Simulation summary

Ti₅NbBi₂ (I4/mmm, tetragonal); r2SCAN; average volume per atom 18.9 Å^3/atom